In the lab, unstrained HfSiO4 (amorphous) shows a band gap of 6.0 eV.
Q: What does HSE06@PBE give for cubic hafnium silicate (HfSiO$_{4}$) (F$\bar{4}$3m) (-1.5% biaxial strain parallel to (001))?
A: The calculated band-gap energy is 6.35 eV.